Formula & Space group & Case & Functional & Remark & Result \\
\hline
ZrSSe on ZrS$_{2}$ with the S plane at the interface (S-Zr-Se upward), AbC CbA stacking & - & sites labeled bottom to top, uppercase for anions and lowercase for cations, strained to the same lattice parameter & r2SCAN+rVV10 & not checked against measurements & energy relative to AbC AcB stacking 62.01 meV per unit cell; interlayer spacing between the facing atomic planes 3.560 Å; electrostatic potential step (vacuum above minus below) -53.3 mV \\
free-standing (011) slab of polar orthorhombic (Pca21) Hf$_{0.5}$Zr$_{0.5}$O$_{2}$ with 4 cation layers & - & adsorbed OH⁻/H⁺ pairs at 1 per 37 Å² (anion on the positive face, cation on the negative), alternately stacked Hf and Zr planes, polar direction parallel to c & PBEsol on r2SCAN+rVV10 geometries & not checked against measurements; the bare film is only metastable & energy change from the bare film (per pair of charges put on the faces, taking up H2O, negative if favorable) -3.162 eV \\
H$_{2}$* + Cl* → HCl* + H* on RuAl (110), mixed Al–Ru terminated surface & - & - & RPBE//rev-vdW-DF2 & not checked against measurements & reaction energy (each species adsorbed separately) 0.97 eV \\
amorphous mixed oxide of indium, gallium and zinc in the atomic proportions 3:1:1 & - & O atom (bonded to 3 In and 1 Zn; 3.77 Å from the defect) at an O vacancy (charge 0; the missing O was bonded to 3 In; nearest metals In at 1.7 Å, In at 1.9 Å, In at 2.0 Å, In at 3.6 Å and Zn at 3.7 Å) & LAK on r2SCAN geometries & such values missed their lab check; a learned potential made the glass & quadrupole coupling C_Q of ¹⁷O -1.88 MHz \\
a-InGaZnO$_{4}$ surface at a coverage of 6.9 OH/nm² & - & band of the skeletal bend at OH bonded to Ga and In (mixed with the skeletal bend at C bonded to three C and N; In-O stretch of OH bonded to Ga and In; one mode per cell) at the reacting site before the step O-H* + O-SiH2(NHtBu)* → (O)2SiH2* + tBuNH2 (earlier: SiH2(NHtBu)2 binds at O-H and loses NHtBu as tBuNH2), 1.2 nm² per periodic cell & rev-vdW-DF2 & such values missed their lab check in r2SCAN+rVV10; one small patch, and a learned potential made the glass; less sure, as it couples to atoms that were held & harmonic wavenumber 354 cm-1 \\
Si$_{2}$N$_{2}$O (disilicon dinitride oxide) & Cmc2$_{1}$, #36 & N-on-O antisite adjacent to N-site C, charge +1, spin 1/2, about C1 symmetry, nucleus: Si with 3 N at 1.65 to 1.71 Å and 1 C at 1.83 Å, 1.71 Å from the atom with the most spin & DD-PBE0 on HSE06 geometries & - & net spin on the atom (in its Voronoi cell) 0.036 electrons \\
[Ge(C$_{2}$H$_{3}$NO$_{2}$)(OH)$_{3}$]− in water & - & trigonal bipyramidal, singlet, ligand bound by 1 O on N and 1 carbonyl O; ligand, in any protonation state: acetohydroxamate & ωB97M-V/SMD//B3LYP-D4 with 12 explicit outer waters & - & total intrinsic atomic orbital charge on the outer waters -0.31 e \\
amorphous HfO2 on amorphous InGaZnO4 & - & Hf atom (bonded to 6 O at 1.98 to 2.34 Å; 2.3 Å from the defect's centre; 0.8 Å into the amorphous HfO2 from the interface) at an O vacancy (charge 0; 1.9 Å into the amorphous HfO2 from the interface) in a stack & DFT-HSE06 & one small model of the interface; includes a wider rearrangement of the stack; atoms move off their sites; the carrier is trapped on other atoms nearby & intrinsic-atomic-orbital (IAO) charge of Hf (ground state) 1.50 e \\
a-Hf$_{2}$Si$_{2}$O$_{5}$N$_{2}$ & - & reaction Hf-N + H2 → Hf-H + H-N of one molecule with one Hf-N bond, site-averaged over 3 representative bonds & r2SCAN+rVV10 & barely checked against measurements; a learned potential made the glass; probably about 0.2 eV too low, to judge by coupled cluster on molecules; the search is unsure in glasses with a metal; at some sites the attacked bond doesn't fully break; at some sites the product is barely a minimum; at some sites a higher saddle may lie on the way; at some sites it includes a lasting rearrangement of the glass & transition-state energy (relative to the free gas and the empty glass) 2.03 eV \\
periclase (magnesium oxide) & - & Mg-site Rh, charge +1, atom: Mg with 6 O at 2.07 to 2.15 Å, 4.2 Å from the defect & DFT-r2SCAN & - & Bader charge of Mg (ground state) 1.67 e; change in the Bader charge of Mg (from the perfect crystal) 0.00 e \\
amorphous In-Ga oxide (In:Ga = 3:1) & - & O atom (bonded to 4 In; 3.31 Å from the defect) at an O vacancy (charge +2; the missing O was bonded to 2 In and 1 Ga; nearest metals Ga at 2.0 Å, In at 2.5 Å, In at 3.0 Å, In at 3.2 Å and Ga at 3.4 Å) & LAK on r2SCAN geometries & such values missed their lab check; a learned potential made the glass; includes a lasting rearrangement of the glass & quadrupole coupling C_Q of ¹⁷O -1.34 MHz \\
gas-phase ion-pair formation e⁻ + Pt(MeCp)Me2(NH2) → Pt(MeCp)Me(NH2)⁺ + CH3⁻ + e⁻ & - & - & PBE0-D3(BJ)//ωB97X-D3(BJ) & not checked against measurements & thermochemical threshold energy at 0 K 8.06 eV \\